DFT results

When BeMg4Se5 [I-4] (on the lattice of BeCd4Se5) is calculated with DFT-PBEsol, the static dielectric constant is 8.1.